{"compound": "gas-phase fragmentation of the MoO2ClBr⁻ anion to MoO2Cl⁻ and atomic bromine", "method": "ωB97M-V//ωB97X-D3(BJ)", "remark": "not checked against measurements; a ground state's spin is unsure", "E_diss at 0 K [eV]": 3.67}
{"compound": "tetragonal Al3Ru2", "space_group": "I4/mmm", "system": "O atoms dispersed at random in the lattice interstices, 6.0 per 100 lattice sites", "method": "PBEsol", "remark": "a cell changed shape, which a film might not allow", "typical O–O NN distance [Å]": 2.80, "typical separation of O from its nearest Ru neighbour [Å]": 2.13, "typical separation of O from its nearest Al neighbour [Å]": 1.78, "typical Ru–Ru NN distance [Å]": 2.99, "typical separation of Ru from its nearest Al neighbour [Å]": 2.47, "typical Al–Al NN distance [Å]": 2.77}
{"compound": "diamond cubic Si", "space_group": "Fd-3m", "system": "Ga on Si's site next to a vacancy of Si, charge 0, spin 1/2, about Cs symmetry, nucleus: Si with 3 Si at 2.37 to 2.44 Å, 3.73 Å from the atom with the most spin, mean of 2 alike", "method": "HSE06", "remark": "the isotropic part lacks core polarization", "weakest principal silicon-29 hyperfine coupling [MHz]": -53.1, "²⁹Si principal hyperfine coupling constant (intermediate in magnitude) [MHz]": -55.0, "²⁹Si HF tensor principal value A_ii (largest in magnitude) [MHz]": -66.1}
{"compound": "adsorbate-free GaN(10-10)", "system": "etch step HCl(g) → Cl (on 1 Ga) + H (on 1 N) (HCl splitting its H-Cl bond, starting over Ga and N), 0.99 nm² cell", "method": "HSE06-D3(BJ)//r²SCAN+rVV10", "calculated thin-slab bandgap (before the etch step, surface states included) [eV]": 2.82, "slab valence band maximum (VBM) including surface states, relative to vacuum, before reaction [eV]": -6.32, "LUMO level of the slab before the etch step (E_vac = 0) [eV]": -3.50, "calculated gap between the highest occupied and lowest unoccupied levels of the thin slab with adsorbed products, including surface states [eV]": 2.89}
{"compound": "methylated amorphous SiO2 (a model of SiOCH), with 2.8 Si-CH3 and 1.4 OH per nm²", "system": "reaction Ru(tmm)(CO)3 → Ru(tmm)(CO)2* + CO (Ru(tmm)(CO)3 = tricarbonyl(trimethylenemethane)ruthenium) at a full inhibitor layer of acetic acid (bound by AcOH + OH* → C2H3O2* + H2O; 0.7 per nm²), 1.45 nm² cell", "method": "rev-vdW-DF2//r²SCAN+rVV10", "remark": "not checked against measurements; one patch of a glass that a learned potential made; the slab may have a lower form", "E(adsorbed products) − E(separated reactants) [eV]": 1.03, "ΔE_r for non-interacting reactants going to non-interacting products [eV]": 1.15}
{"compound": "4H-SiC", "space_group": "P63mc", "system": "N on C's site next to O on C's site, 4H polytype, charge 0, spin 1/2, on the hexagonal site of C and the quasi-cubic site of C, about Cs symmetry, nucleus: O with 2 Si at 1.66 Å, part of the defect, 2.4 Å from the atom with the most spin", "method": "r²SCAN on HSE06 geometries", "remark": "this charge is never the stable one; in a test radical the isotropic part was over 25% off the all-electron value", "¹⁷O A_iso [MHz]": -62.5, "¹⁷O anisotropic hfi parameter (A∥ − a)/2 [MHz]": -12.3}
{"compound": "gas-phase DI channel e⁻ + C2F5Br → 2e⁻ + CF3CFBr⁺ + F", "system": "parent molecule: bromopentafluoroethane", "method": "B2GP-PLYP-D3(BJ)//ωB97X-D3(BJ)", "remark": "this method's mean absolute error is over its lab check's limit", "minimum energy thermochemically required for the reaction at 0 K [eV]": 13.64}
{"compound": "hexagonal Ti5Si3 (pentatitanium trisilicide)", "space_group": "P63/mcm", "method": "r2SCAN", "remark": "not checked against measurements", "spin-summed Fermi surface area [Å⁻²]": 13.8, "⟨v_F⟩ [×10⁵ m/s]": 2.94, "g(E_F), electronic density of states per atom at the Fermi level [states/(eV atom)]": 0.467}
{"compound": "gas-phase dissociation SiMe2(OSiMe3)2 → (CH3)2SiOSi(CH3)2OSi(CH3)3 + CH3", "system": "parent molecule: octamethyltrisiloxane", "method": "B2GP-PLYP-D3(BJ)//ωB97X-D3(BJ)", "remark": "not checked against measurements", "0 K bond dissociation energy [eV]": 3.91}
{"compound": "second intermediate in the aqueous cleavage of the Si-Si bond of Si(SiH3)(OH)2-SiH3 (a cluster model of silicon) by NH3", "system": "3 further explicit waters, etchant at 1 mol/L, associative path; at this point: with the bond broken and a new group on the center", "method": "B3LYP-D4/C-PCM", "r(Si–Si_leaving) [Å]": 4.127, "Si–N bond distance (new bond) [Å]": 1.846, "angle of the new bond relative to the bond to the leaving group [°]": 147}
{"compound": "gas-phase ion-pair formation e⁻ + BEtCl2 → BEtCl⁺ + Cl⁻ + e⁻", "method": "B2GP-PLYP-D3(BJ)//ωB97X-D3(BJ)", "remark": "not checked against measurements", "minimum energy thermochemically required for the reaction at 0 K [eV]": 8.18}
{"compound": "CoSi2", "space_group": "Fm-3m", "system": "dissolved Cu, rich limits set by the pure elements or spontaneous vacancies, ignoring other compounds", "method": "PBEsol on r²SCAN geometries", "remark": "the same calculation in r2SCAN missed its lab check; this route is in doubt", "Q (V_Co mechanism, equilibrium, Co-rich, from the most stable site) [eV]": 5.80, "activation energy for Si-vacancy-mediated diffusion at equilibrium under Co-rich conditions, referenced to the most stable site [eV]": 3.38, "activation energy for Co-vacancy-mediated diffusion at equilibrium under Si-rich conditions, referenced to the most stable site [eV]": 3.24, "Q (V_Si mechanism, equilibrium, Si-rich, from the most stable site) [eV]": 6.03}